Computed values

Q: What does PBEsol on rescaled r2SCAN geometries give for the carbon interstitial in NbN (P-6m2, No. 187) (minimum-energy C_N kick-out configuration, C adjacent to 1 N, N host atoms displaced from lattice sites, C from diamond) (remark: not checked against measurements)?
A: The solution energy (without zero-point energy) is 5.07 eV.

Task: estimate the DFT (r2SCAN) result for a zinc-for-nitrogen substitution in TaN (P-62m, No. 189) (chemical-potential range limited by precipitation of the pure elements or by vacancies forming spontaneously, without other compounds as competing phases) (remark: not checked against measurements; may not be converged with the cell's size).
Answer: solution energy (Ta-rich, Zn from bulk Zn) 5.47 eV and solution energy (N-rich, Zn from bulk Zn) 8.17 eV

Q: What does PBEsol on r2SCAN geometries give for a lanthanum-for-silicon substitution in ZrSi2 (Cmcm, No. 63) (lowest-energy inequivalent site) (remark: not checked against measurements)?
A: The solution energy (against bulk La and bulk Si) is 3.58 eV.

Task: estimate the DFT (r2SCAN) result for Pd on N's site in TiAlN2 (I41/amd) (an ordered alloy) (remark: not checked against measurements).
Answer: solution energy (against bulk Pd and N2) 8.56 eV

Task: estimate the RPBE on r2SCAN geometries result for Ir on Al's site in Ti2AlC (P63/mmc) (remark: not checked against measurements).
Answer: solution energy (against bulk Ir and bulk Al) 0.49 eV

Task: estimate the DFT (r2SCAN) result for the beryllium interstitial in NiSi (Pnma, No. 62) (remark: not checked against measurements).
Answer: solution energy (against bulk Be) 1.04 eV

Task: estimate the DFT (r2SCAN) result for a lanthanum-for-silicon substitution in Ni3Si (Pm-3m, No. 221) (chemical-potential range limited by precipitation of the pure elements or by vacancies forming spontaneously, without other compounds as competing phases) (remark: not checked against measurements).
Answer: solution energy (Ni-rich, La from bulk La) 1.72 eV and solution energy (Si-rich, La from bulk La) 3.46 eV

Q: What does optB86b-vdW on r2SCAN geometries give for Sb on Ru's site in RuTi (Pm-3m) (rich limits set by the pure elements or spontaneous vacancies, ignoring other compounds) (remark: not checked against measurements)?
A: The solution energy (Ru-rich, Sb from bulk Sb) is 2.18 eV and the solution energy (Ti-rich, Sb from bulk Sb) is 0.65 eV.

Task: estimate the PBEsol on r2SCAN geometries result for an extra Sb atom in hydrogenated amorphous silicon carbide (SiC:H) with 42% H (charge +1, Fermi level at mid-gap, mean over cells' lowest sites) (remark: not checked against measurements; the glass is a bond-switching model; the glass settled further in some cells).
Answer: solution energy (against bulk Sb) 2.42 eV and solution energy (against a free Sb atom) -0.68 eV

Q: What does optB86b-vdW on r2SCAN geometries give for a niobium-for-silicon substitution in RuSi (Pm-3m, No. 221) (chemical-potential range limited by precipitation of the pure elements or by vacancies forming spontaneously, without other compounds as competing phases) (remark: not checked against measurements; may not be converged with the cell's size)?
A: The solution energy (Ru-rich, Nb from bulk Nb) is 0.42 eV and the solution energy (Si-rich, Nb from bulk Nb) is 1.03 eV.

Task: estimate the PBEsol on r2SCAN geometries result for a single interstitial Sb atom in a-TaB2 (initially placed in the largest voids and relaxed, averaged over sites) (remark: not checked against measurements; a learned potential made the glass).
Answer: solution energy (against bulk Sb) 3.36 eV

Q: What does DFT (r2SCAN) give for F trapped at a vacancy in Os (P63/mmc) (F next to 3 Os, including the vacancy's formation, F taken from HF with release of H2) (remark: not checked against measurements)?
A: The solution energy (without zero-point energy) is 5.77 eV and the solution energy (with zero-point energy) is 5.71 eV.

Q: What does RPBE on rescaled r2SCAN geometries give for the bromine interstitial in ScAl3 (Pm-3m, No. 221) (minimum-energy Br_Al kick-out configuration, Br adjacent to 9 Al and 4 Sc, Al host atoms displaced from lattice sites, Br delivered from HBr with release of H2) (remark: not checked against measurements)?
A: The solution energy (without zero-point energy) is 4.68 eV and the solution energy (with zero-point energy from r2SCAN) is 4.67 eV.

Task: estimate the PBEsol on r2SCAN geometries result for a gold-for-silicon substitution in IrSi (Pnma, No. 62) (chemical-potential range limited by precipitation of the pure elements or by vacancies forming spontaneously, without other compounds as competing phases) (remark: not checked against measurements).
Answer: solution energy (Ir-rich, Au from bulk Au) 1.86 eV and solution energy (Si-rich, Au from bulk Au) 3.32 eV

Q: What does DFT (r2SCAN) give for the iodine interstitial in AlRh (Pm-3m, No. 221) (iodine in its most stable position, adjacent to 2 Al and 4 Rh, off-site displacement of host Al, uptake from HI with H2 evolution) (remark: not checked against measurements; the small cell strains the interstitial, raising its energy)?
A: The solution energy (without zero-point energy) is 12.60 eV and the solution energy (with zero-point energy) is 12.63 eV.

Q: What does RPBE on r2SCAN geometries give for a gallium-for-nitrogen substitution in Ti2N (P42/mnm, No. 136) (chemical-potential range limited by precipitation of the pure elements or by vacancies forming spontaneously, without other compounds as competing phases) (remark: not checked against measurements)?
A: The solution energy (Ti-rich, Ga from bulk Ga) is 2.50 eV and the solution energy (N-rich, Ga from bulk Ga) is 6.05 eV.

Q: What does DFT (r2SCAN) give for Ta on Si's site in Mo3Si (Pm-3n) (rich limits set by the pure elements or spontaneous vacancies, ignoring other compounds) (remark: not checked against measurements)?
A: The solution energy (Mo-rich, Ta from bulk Ta) is 0.67 eV and the solution energy (Si-rich, Ta from bulk Ta) is 2.00 eV.

Task: estimate the RPBE on r2SCAN geometries result for a cadmium-for-nitrogen substitution in Nb2N (P-31m, No. 162) (lowest-energy inequivalent site) (remark: not checked against measurements).
Answer: solution energy (against bulk Cd and N2) 8.79 eV

Task: estimate the RPBE on r2SCAN geometries result for a cadmium-for-tantalum substitution in AlTa2C (P63/mmc, No. 194) (remark: not checked against measurements).
Answer: solution energy (against bulk Cd and bulk Ta) 3.32 eV

Task: estimate the PBEsol on r2SCAN geometries result for an extra B atom in amorphous WSi2 (relaxed from the largest voids, mean over sites) (remark: not checked against measurements; a learned potential made the glass).
Answer: solution energy (against bulk B) 0.32 eV

Q: What does DFT (r2SCAN) give for a single interstitial Li atom in a-Ta4N (initially placed in the largest voids and relaxed, averaged over sites) (remark: not checked against measurements; a learned potential made the glass)?
A: The solution energy (against bulk Li) is 0.34 eV.

Task: estimate the RPBE result for the bromine interstitial in Co (Fm-3m, No. 225) (ferromagnetic, most stable site, Br next to 6 Co, host Co displaced off the lattice sites, Br taken from Br2 gas) (remark: not checked against measurements; the small cell strains the interstitial, raising its energy).
Answer: solution energy (without zero-point energy) 6.11 eV and solution energy (with zero-point energy) 6.14 eV

Q: What does optB86b-vdW on r2SCAN geometries give for Co on N's site in W2N (I41/amd) (remark: not checked against measurements; the host's order may not be its lowest)?
A: The solution energy (against bulk Co and N2) is 4.00 eV.

Q: What does PBEsol on r2SCAN geometries give for amorphous SiBCN with 8% H and one added Ru atom (q = 0, ensemble mean over amorphous models, lowest-energy site in each) (remark: not checked against measurements; the glass is a bond-switching model; the guest binds to a flaw of the glass in some cells; the glass settled further in some cells)?
A: The solution energy (against bulk Ru) is 1.47 eV and the solution energy (against a free Ru atom) is -6.30 eV.

Task: estimate the DFT (r2SCAN) result for a tin-for-tantalum substitution in TaC (Fm-3m, No. 225) (remark: not checked against measurements).
Answer: solution energy (against bulk Sn and bulk Ta) 5.62 eV

Task: estimate the PBEsol on r2SCAN geometries result for the manganese interstitial in Ti3SiC2 (P63/mmc, No. 194) (remark: not checked against measurements).
Answer: solution energy (against bulk Mn) 1.34 eV

Task: estimate the DFT (r2SCAN) result for an excess La atom dissolved in porous OSG (SiCOH) at two methyl groups per three Si (q = +2, midgap Fermi level, mean over the most stable site in each supercell) (remark: not checked against measurements; the glass is a bond-switching model).
Answer: solution energy (against bulk La) 0.85 eV and solution energy (against a free La atom) -3.07 eV

Q: What does PBEsol on r2SCAN geometries give for a single interstitial Ru atom in a-As2Se3 (q = +4, midgap Fermi level, mean over the most stable site in each supercell) (remark: not checked against measurements; a learned potential made the glass; the guest binds to a flaw of the glass in some cells)?
A: The solution energy (against bulk Ru) is 2.17 eV and the solution energy (against a free Ru atom) is -5.60 eV.

Q: What does RPBE on rescaled r2SCAN geometries give for interstitial C in IrO2 (P42/mnm) (most stable site, C taken from diamond) (remark: not checked against measurements)?
A: The solution energy (without zero-point energy) is 3.57 eV.

Task: estimate the DFT (r2SCAN) result for F at a vacancy trap on the N sublattice of Ti2CN (I41/amd, No. 141) (F neighboring 6 Ti, incl. N vacancy formation, μ_F from F2(g), μ_N from pure N) (remark: not checked against measurements).
Answer: solution energy (without zero-point energy) -1.08 eV and solution energy (with zero-point energy) -1.06 eV

Q: What does DFT (r2SCAN) give for a germanium-for-aluminum substitution in AlMo3 (Pm-3n, No. 223) (remark: not checked against measurements)?
A: The solution energy (against bulk Ge and bulk Al) is 0.31 eV.

Task: estimate the HSE06 on r2SCAN geometries result for a single interstitial W atom in a-LaAlO3 (q = +1, midgap Fermi level, mean over the most stable site in each supercell) (remark: not checked against measurements; a learned potential made the glass).
Answer: solution energy (against a free W atom) -3.78 eV